diffusion Monte Carlo on cohesion (with LDA's fixed nodes) predicts that α-trisilicon tetranitride has a cohesive energy by diffusion Monte Carlo of 6.098 eV per atom. Experimentally, Si3N4 (P31c) has a cohesive energy of 3993.2 kJ/mol, or 5.9124 eV per atom (α).
DFT-r2SCAN predicts that the (201) surface of Sr4CoSbO8 (Cmmm) (remark: may be polar) has a surface energy of 1.04 J/m2.
r2SCAN+rVV10 gives stannite AZTS a volume of 22.6 Å³/atom.
DFT-r2SCAN predicts that V4AlSn (Cmmm) has a largest atomic moment of 1.40 μB, a magnetisation of 0.00 T, a size of the spin polarisation at Fermi level of 0.00 % and a lead of parallel spins over the best other order of -31 meV per magnetic atom.
DFT-r2SCAN predicts that LaMg2Bi2(0001) (P-3m1) has a work function of 3.01 eV.
r2SCAN+DMFT at 600 K, paramagnetic gives cobalt titanium trioxide (R3c) a largest instantaneous local moment along one axis by DMFT of 2.88 μB and a paramagnet's largest lasting local moment along one axis by DMFT of 2.85 μB.
DFT-HSE06 gives SrHgSn (P63mc) a calculated band gap of 0.00 eV.
r2SCAN+U predicts that GeV2O6 (P-1) has a density of 4.83 g/cm³ and an energy above competing phases of 61 meV/atom.
r2SCAN+rVV10 predicts that Zr3NbSe8 (R-3m) has a largest atomic moment of 0.44 μB, a magnetisation of 0.00 T, a size of the spin polarisation at Fermi level of 0.00 % and a lead of parallel spins over the best other order of -6 meV per magnetic atom.
r2SCAN+rVV10 predicts that Sr3TlN(21-30) (P63/mmc) has a work function of 2.83 eV.
DFT-HSE06 gives monoclinic potassium hexachlorotellurate(IV) a calculated least direct gap of 3.63 eV.
r2SCAN+rVV10 predicts that the (102) surface of Zn(OH)2 (P212121) has a surface energy of 0.80 J/m2.